Calculated properties

Calculations on Na2Hf(PO4)2 [P-3] with DFT-r2SCAN yield a theoretical lowest direct energy gap with spin–orbit effects of 5.81 eV.